Formula & Case & Method & Remark & ETS relative to neutral site + H2O(g) [eV] \\
\hline
an O vacancy near the interface of amorphous SiO2 on amorphous InGaZnO4 (model 2) & 1.8 Å into the amorphous SiO2 from interface 1, total charge 0, reaction: Si-Si + H2O → Si-OH + H-Si & RPBE & one path at one site in one model; the bonds that change differ from those named; may include a change elsewhere in the stack; more than one step, with one saddle converged; not checked against measurements & 0.77 \\
a regular Si-Si bond near the interface of Si4O5N2 on Si(001) & 0.1 Å into the amorphous Si4O5N2 from interface 2, total charge 0, reaction: among the atoms of Si-Si + H2O, a step that breaks Si-Si and O-H and forms Si-H, Si-O and Si-H & RPBE & one path at one site in one model; a more direct path may be much lower; not checked against measurements & 2.68 \\